DFT results

Calculations on Zn2AsI (I-42d) with r2SCAN meta-GGA yield an aa component of the lattice thermal conductivity tensor at 300 K (BTE with r2SCAN force constants) of 0.82 W/mK, a κph(300 K) parallel to b from the Peierls–Boltzmann equation at the r²SCAN level of 0.82 W/mK, a c-axis κ_lat at 300 K from first-principles Boltzmann transport (r²SCAN) of 0.97 W/mK, a mean free path above which phonons carry half of the heat at 300 K (Boltzmann transport, r²SCAN) of 9.5 nm, a κL (avg., isotopically pure, 300 K, r2SCAN-BTE) of 0.88 W/mK and a fractional four-phonon contribution to the inverse lifetime of heat-carrying phonons at 300 K from Boltzmann transport theory at the r2SCAN level of 24.1 %.
With r2SCAN+rVV10, we obtain for tetragonal AlGaCaSe4 (#82) an aa component of the lattice thermal conductivity tensor at 300 K (BTE with r2SCAN force constants) of 0.85 W/mK, a κph(300 K) parallel to b from the Peierls–Boltzmann equation at the r²SCAN level of 0.85 W/mK, a c-axis κ_lat at 300 K from first-principles Boltzmann transport (r²SCAN) of 0.46 W/mK, a mean free path above which phonons carry half of the heat at 300 K (Boltzmann transport, r²SCAN) of 4.0 nm, a κL (avg., isotopically pure, 300 K, r2SCAN-BTE) of 0.72 W/mK and a fractional four-phonon contribution to the inverse lifetime of heat-carrying phonons at 300 K from Boltzmann transport theory at the r2SCAN level of 31.0 %.
Calculations on tetragonal Zn2CdMg2Se5 (#119) with r2SCAN meta-GGA yield an aa component of the lattice thermal conductivity tensor at 300 K (BTE with r2SCAN force constants) of 8.47 W/mK, a κph(300 K) parallel to b from the Peierls–Boltzmann equation at the r²SCAN level of 8.47 W/mK, a c-axis κ_lat at 300 K from first-principles Boltzmann transport (r²SCAN) of 4.55 W/mK, a mean free path above which phonons carry half of the heat at 300 K (Boltzmann transport, r²SCAN) of 62.9 nm, a κL (avg., isotopically pure, 300 K, r2SCAN-BTE) of 7.47 W/mK and a fractional four-phonon contribution to the inverse lifetime of heat-carrying phonons at 300 K from Boltzmann transport theory at the r2SCAN level of 18.0 %.
With r2SCAN meta-GGA, we obtain for chalcopyrite SnBeP2 an aa component of the lattice thermal conductivity tensor at 300 K (BTE with r2SCAN force constants) of 36.96 W/mK, a κph(300 K) parallel to b from the Peierls–Boltzmann equation at the r²SCAN level of 36.96 W/mK, a c-axis κ_lat at 300 K from first-principles Boltzmann transport (r²SCAN) of 33.05 W/mK, a mean free path above which phonons carry half of the heat at 300 K (Boltzmann transport, r²SCAN) of 431.2 nm, a κL (avg., isotopically pure, 300 K, r2SCAN-BTE) of 42.21 W/mK and a fractional four-phonon contribution to the inverse lifetime of heat-carrying phonons at 300 K from Boltzmann transport theory at the r2SCAN level of 6.6 %.
With r2SCAN meta-GGA, we obtain for tetragonal Ga2ZnGeN4 (#121) an aa component of the lattice thermal conductivity tensor at 300 K (BTE with r2SCAN force constants) of 84.78 W/mK, a κph(300 K) parallel to b from the Peierls–Boltzmann equation at the r²SCAN level of 84.78 W/mK, a c-axis κ_lat at 300 K from first-principles Boltzmann transport (r²SCAN) of 88.79 W/mK, a mean free path above which phonons carry half of the heat at 300 K (Boltzmann transport, r²SCAN) of 332.3 nm, a κL (avg., isotopically pure, 300 K, r2SCAN-BTE) of 95.47 W/mK and a fractional four-phonon contribution to the inverse lifetime of heat-carrying phonons at 300 K from Boltzmann transport theory at the r2SCAN level of 3.2 %.
Calculations on monoclinic Sr2GeO4 (#14) with r2SCAN meta-GGA yield an aa component of the lattice thermal conductivity tensor at 300 K (BTE with r2SCAN force constants) of 1.76 W/mK, a κph(300 K) parallel to b from the Peierls–Boltzmann equation at the r²SCAN level of 2.48 W/mK, a c-axis κ_lat at 300 K from first-principles Boltzmann transport (r²SCAN) of 1.80 W/mK, a mean free path above which phonons carry half of the heat at 300 K (Boltzmann transport, r²SCAN) of 14.5 nm, a κL (avg., isotopically pure, 300 K, r2SCAN-BTE) of 2.00 W/mK and a fractional four-phonon contribution to the inverse lifetime of heat-carrying phonons at 300 K from Boltzmann transport theory at the r2SCAN level of 10.3 %.
With r2SCAN meta-GGA, we obtain for trigonal Bi2CaO6 (#162) an aa component of the lattice thermal conductivity tensor at 300 K (BTE with r2SCAN force constants) of 8.21 W/mK, a κph(300 K) parallel to b from the Peierls–Boltzmann equation at the r²SCAN level of 8.21 W/mK, a c-axis κ_lat at 300 K from first-principles Boltzmann transport (r²SCAN) of 3.73 W/mK, a mean free path above which phonons carry half of the heat at 300 K (Boltzmann transport, r²SCAN) of 35.6 nm, a κL (avg., isotopically pure, 300 K, r2SCAN-BTE) of 6.74 W/mK and a fractional four-phonon contribution to the inverse lifetime of heat-carrying phonons at 300 K from Boltzmann transport theory at the r2SCAN level of 4.3 %.
With r2SCAN meta-GGA, we obtain for spinel Sc2MgS4 an aa component of the lattice thermal conductivity tensor at 300 K (BTE with r2SCAN force constants) of 10.37 W/mK, a κph(300 K) parallel to b from the Peierls–Boltzmann equation at the r²SCAN level of 10.37 W/mK, a c-axis κ_lat at 300 K from first-principles Boltzmann transport (r²SCAN) of 10.37 W/mK, a mean free path above which phonons carry half of the heat at 300 K (Boltzmann transport, r²SCAN) of 126.5 nm, a κL (avg., isotopically pure, 300 K, r2SCAN-BTE) of 10.43 W/mK and a fractional four-phonon contribution to the inverse lifetime of heat-carrying phonons at 300 K from Boltzmann transport theory at the r2SCAN level of 5.8 %.
Calculations on tetragonal Sn2Sc2Sr2O (#139) with r2SCAN meta-GGA (remark: without scattering by electrons; metallic, and in good metals electrons carry most of the heat; the lattice part leaves out scattering by electrons, so may be too high) yield an aa component of the lattice thermal conductivity tensor at 300 K (BTE with r2SCAN force constants) of 6.08 W/mK, a κph(300 K) parallel to b from the Peierls–Boltzmann equation at the r²SCAN level of 6.08 W/mK, a c-axis κ_lat at 300 K from first-principles Boltzmann transport (r²SCAN) of 1.87 W/mK, a κL (avg., isotopically pure, 300 K, r2SCAN-BTE) of 4.75 W/mK and a r2SCAN Boltzmann-transport lattice thermal conductivity κl along the best-conducting direction at 300 K of 6.08 W/mK.
Calculations on tetragonal Sn2ZnHgAs4 (#82) with r2SCAN+rVV10 (remark: without scattering by electrons) yield an aa component of the lattice thermal conductivity tensor at 300 K (BTE with r2SCAN force constants) of 4.01 W/mK, a κph(300 K) parallel to b from the Peierls–Boltzmann equation at the r²SCAN level of 4.01 W/mK, a c-axis κ_lat at 300 K from first-principles Boltzmann transport (r²SCAN) of 3.65 W/mK, a κL (avg., isotopically pure, 300 K, r2SCAN-BTE) of 3.94 W/mK and a r2SCAN Boltzmann-transport lattice thermal conductivity κl along the best-conducting direction at 300 K of 4.01 W/mK.
With r2SCAN+rVV10, we obtain for tetragonal Al2GeS (#122) an aa component of the lattice thermal conductivity tensor at 300 K (BTE with r2SCAN force constants) of 17.51 W/mK, a κph(300 K) parallel to b from the Peierls–Boltzmann equation at the r²SCAN level of 17.51 W/mK, a c-axis κ_lat at 300 K from first-principles Boltzmann transport (r²SCAN) of 17.98 W/mK, a mean free path above which phonons carry half of the heat at 300 K (Boltzmann transport, r²SCAN) of 177.7 nm, a κL (avg., isotopically pure, 300 K, r2SCAN-BTE) of 18.42 W/mK and a fractional four-phonon contribution to the inverse lifetime of heat-carrying phonons at 300 K from Boltzmann transport theory at the r2SCAN level of 7.0 %.
With r2SCAN+rVV10, we obtain for monoclinic Sn2Cd2Sb3P (#5) (remark: without scattering by electrons) an aa component of the lattice thermal conductivity tensor at 300 K (BTE with r2SCAN force constants) of 4.36 W/mK, a κph(300 K) parallel to b from the Peierls–Boltzmann equation at the r²SCAN level of 4.49 W/mK, a c-axis κ_lat at 300 K from first-principles Boltzmann transport (r²SCAN) of 4.34 W/mK, a κL (avg., isotopically pure, 300 K, r2SCAN-BTE) of 4.43 W/mK and a r2SCAN Boltzmann-transport lattice thermal conductivity κl along the best-conducting direction at 300 K of 4.49 W/mK.
With r2SCAN+rVV10, we obtain for monoclinic ScSbS3 (#11) an aa component of the lattice thermal conductivity tensor at 300 K (BTE with r2SCAN force constants) of 5.61 W/mK, a κph(300 K) parallel to b from the Peierls–Boltzmann equation at the r²SCAN level of 8.75 W/mK, a c-axis κ_lat at 300 K from first-principles Boltzmann transport (r²SCAN) of 1.31 W/mK, a mean free path above which phonons carry half of the heat at 300 K (Boltzmann transport, r²SCAN) of 65.2 nm, a κL (avg., isotopically pure, 300 K, r2SCAN-BTE) of 5.24 W/mK and a fractional four-phonon contribution to the inverse lifetime of heat-carrying phonons at 300 K from Boltzmann transport theory at the r2SCAN level of 3.9 %.
Calculations on orthorhombic PtCuBiS3 (#19) with r2SCAN+rVV10 yield an aa component of the lattice thermal conductivity tensor at 300 K (BTE with r2SCAN force constants) of 2.75 W/mK, a κph(300 K) parallel to b from the Peierls–Boltzmann equation at the r²SCAN level of 3.55 W/mK, a c-axis κ_lat at 300 K from first-principles Boltzmann transport (r²SCAN) of 2.31 W/mK, a mean free path above which phonons carry half of the heat at 300 K (Boltzmann transport, r²SCAN) of 61.7 nm, a κL (avg., isotopically pure, 300 K, r2SCAN-BTE) of 2.90 W/mK and a fractional four-phonon contribution to the inverse lifetime of heat-carrying phonons at 300 K from Boltzmann transport theory at the r2SCAN level of 10.4 %.
Calculations on Sr4Ti5Si4O22 (C2/m) with r2SCAN meta-GGA yield an aa component of the lattice thermal conductivity tensor at 300 K (BTE with r2SCAN force constants) of 3.11 W/mK, a κph(300 K) parallel to b from the Peierls–Boltzmann equation at the r²SCAN level of 5.53 W/mK, a c-axis κ_lat at 300 K from first-principles Boltzmann transport (r²SCAN) of 3.30 W/mK, a mean free path above which phonons carry half of the heat at 300 K (Boltzmann transport, r²SCAN) of 24.4 nm, a κL (avg., isotopically pure, 300 K, r2SCAN-BTE) of 4.04 W/mK and a fractional four-phonon contribution to the inverse lifetime of heat-carrying phonons at 300 K from Boltzmann transport theory at the r2SCAN level of 10.6 %.
Calculations on LaPoF (P63/mmc) with r2SCAN meta-GGA yield an aa component of the lattice thermal conductivity tensor at 300 K (BTE with r2SCAN force constants) of 2.91 W/mK, a κph(300 K) parallel to b from the Peierls–Boltzmann equation at the r²SCAN level of 2.91 W/mK, a c-axis κ_lat at 300 K from first-principles Boltzmann transport (r²SCAN) of 3.34 W/mK, a mean free path above which phonons carry half of the heat at 300 K (Boltzmann transport, r²SCAN) of 15.4 nm, a κL (avg., isotopically pure, 300 K, r2SCAN-BTE) of 3.05 W/mK and a fractional four-phonon contribution to the inverse lifetime of heat-carrying phonons at 300 K from Boltzmann transport theory at the r2SCAN level of 10.9 %.
Calculations on gamma-Ge3N4 (Fd-3m) with r2SCAN meta-GGA yield an aa component of the lattice thermal conductivity tensor at 300 K (BTE with r2SCAN force constants) of 51.81 W/mK, a κph(300 K) parallel to b from the Peierls–Boltzmann equation at the r²SCAN level of 51.81 W/mK, a c-axis κ_lat at 300 K from first-principles Boltzmann transport (r²SCAN) of 51.81 W/mK, a mean free path above which phonons carry half of the heat at 300 K (Boltzmann transport, r²SCAN) of 267.3 nm, a κL (avg., isotopically pure, 300 K, r2SCAN-BTE) of 55.48 W/mK and a fractional four-phonon contribution to the inverse lifetime of heat-carrying phonons at 300 K from Boltzmann transport theory at the r2SCAN level of 2.1 %.
Calculations on orthorhombic ordered Mg0.75Zn0.25O (#31) with r2SCAN meta-GGA yield an aa component of the lattice thermal conductivity tensor at 300 K (BTE with r2SCAN force constants) of 29.02 W/mK, a κph(300 K) parallel to b from the Peierls–Boltzmann equation at the r²SCAN level of 27.03 W/mK, a c-axis κ_lat at 300 K from first-principles Boltzmann transport (r²SCAN) of 35.85 W/mK, a mean free path above which phonons carry half of the heat at 300 K (Boltzmann transport, r²SCAN) of 97.6 nm, a κL (avg., isotopically pure, 300 K, r2SCAN-BTE) of 32.72 W/mK and a fractional four-phonon contribution to the inverse lifetime of heat-carrying phonons at 300 K from Boltzmann transport theory at the r2SCAN level of 4.1 %.
With r2SCAN+rVV10, we obtain for Sn2SiS6 (C2/c) an aa component of the lattice thermal conductivity tensor at 300 K (BTE with r2SCAN force constants) of 1.09 W/mK, a κph(300 K) parallel to b from the Peierls–Boltzmann equation at the r²SCAN level of 0.73 W/mK, a c-axis κ_lat at 300 K from first-principles Boltzmann transport (r²SCAN) of 0.62 W/mK, a mean free path above which phonons carry half of the heat at 300 K (Boltzmann transport, r²SCAN) of 11.5 nm, a κL (avg., isotopically pure, 300 K, r2SCAN-BTE) of 0.83 W/mK and a fractional four-phonon contribution to the inverse lifetime of heat-carrying phonons at 300 K from Boltzmann transport theory at the r2SCAN level of 30.2 %.
Calculations on rhombohedral ZnIn2S4 (R3m) with r2SCAN+rVV10 yield an aa component of the lattice thermal conductivity tensor at 300 K (BTE with r2SCAN force constants) of 5.43 W/mK, a κph(300 K) parallel to b from the Peierls–Boltzmann equation at the r²SCAN level of 5.43 W/mK, a c-axis κ_lat at 300 K from first-principles Boltzmann transport (r²SCAN) of 1.49 W/mK, a mean free path above which phonons carry half of the heat at 300 K (Boltzmann transport, r²SCAN) of 33.8 nm, a κL (avg., isotopically pure, 300 K, r2SCAN-BTE) of 4.19 W/mK and a fractional four-phonon contribution to the inverse lifetime of heat-carrying phonons at 300 K from Boltzmann transport theory at the r2SCAN level of 13.1 %.
With r2SCAN+rVV10, we obtain for monoclinic CdAg2SiTe3Se (#8) an aa component of the lattice thermal conductivity tensor at 300 K (BTE with r2SCAN force constants) of 0.61 W/mK, a κph(300 K) parallel to b from the Peierls–Boltzmann equation at the r²SCAN level of 0.59 W/mK, a c-axis κ_lat at 300 K from first-principles Boltzmann transport (r²SCAN) of 0.51 W/mK, a mean free path above which phonons carry half of the heat at 300 K (Boltzmann transport, r²SCAN) of 12.9 nm, a κL (avg., isotopically pure, 300 K, r2SCAN-BTE) of 0.55 W/mK and a fractional four-phonon contribution to the inverse lifetime of heat-carrying phonons at 300 K from Boltzmann transport theory at the r2SCAN level of 28.5 %.
With r2SCAN+rVV10, we obtain for corundum-type In2S3 an aa component of the lattice thermal conductivity tensor at 300 K (BTE with r2SCAN force constants) of 3.79 W/mK, a κph(300 K) parallel to b from the Peierls–Boltzmann equation at the r²SCAN level of 3.79 W/mK, a c-axis κ_lat at 300 K from first-principles Boltzmann transport (r²SCAN) of 4.73 W/mK, a mean free path above which phonons carry half of the heat at 300 K (Boltzmann transport, r²SCAN) of 68.2 nm, a κL (avg., isotopically pure, 300 K, r2SCAN-BTE) of 4.11 W/mK and a fractional four-phonon contribution to the inverse lifetime of heat-carrying phonons at 300 K from Boltzmann transport theory at the r2SCAN level of 7.6 %.
With r2SCAN meta-GGA, we obtain for cubic In2HgO4 (#227) an aa component of the lattice thermal conductivity tensor at 300 K (BTE with r2SCAN force constants) of 4.30 W/mK, a κph(300 K) parallel to b from the Peierls–Boltzmann equation at the r²SCAN level of 4.30 W/mK, a c-axis κ_lat at 300 K from first-principles Boltzmann transport (r²SCAN) of 4.30 W/mK, a mean free path above which phonons carry half of the heat at 300 K (Boltzmann transport, r²SCAN) of 8.5 nm, a κL (avg., isotopically pure, 300 K, r2SCAN-BTE) of 4.31 W/mK and a fractional four-phonon contribution to the inverse lifetime of heat-carrying phonons at 300 K from Boltzmann transport theory at the r2SCAN level of 7.9 %.
Calculations on rhombohedral In4CdSb4Se (#160) with r2SCAN meta-GGA (remark: without scattering by electrons) yield an aa component of the lattice thermal conductivity tensor at 300 K (BTE with r2SCAN force constants) of 6.63 W/mK, a κph(300 K) parallel to b from the Peierls–Boltzmann equation at the r²SCAN level of 6.63 W/mK, a c-axis κ_lat at 300 K from first-principles Boltzmann transport (r²SCAN) of 6.09 W/mK, a κL (avg., isotopically pure, 300 K, r2SCAN-BTE) of 6.49 W/mK and a r2SCAN Boltzmann-transport lattice thermal conductivity κl along the best-conducting direction at 300 K of 6.63 W/mK.